Calculated properties

Compound, Space group, Functional, Electronic dielectric permittivity εel (r2SCAN meta-GGA)
trigonal BaPb2TeSe2, P-3m1, r²SCAN, 10.43
phenakite (Be2SiO4), -, r²SCAN, 2.74